Within hybrid DFT (HSE06), a Si vacancy near the SiO$_2$/Si(110) interface (Δz = 6.7 Å into Si from interface 1, site with coordination 4 (all Si)) (remark: one site in one model; this method missed its lab check) is found to have an ε(+1/0) − E$_{VBM}$, Si of 0.19 eV, an E$_C$ − E$_t$ (+1/0, Si) of 0.93 eV, a Fermi level above the amorphous SiO$_2$ VBM at which charge states +1 and 0 have equal formation energy of 3.74 eV, a conduction band minimum of amorphous SiO$_2$ minus the (+1/0) charge transition level of 3.73 eV, an ε(0/-1) − E$_{VBM}$, Si of 0.67 eV and an E$_C$ − E$_t$ (0/-1, Si) of 0.46 eV.